Simulation summary

With r2SCAN, we obtain for Mn(i) in MoSi2 [I4/mmm, no. 139] a Bader charge of Mn of -1.17 e, a magnetic moment of Mn of 1.89 μB, a relaxation volume of 20.4 Å³, a shortest Mn-Si distance of 2.10 Å and a shortest Mn-Mo distance of 2.49 Å.
Calculations on an interstitial Mn solute atom in organically modified silicate glass (SiCOH) with two methyl groups to every three Si (q = +2, average of the lowest-energy sites of the cells) with r2SCAN (remark: the glass is a bond-switching model) yield a Bader charge of Mn of 1.57 e and a net spin moment of 5 μB.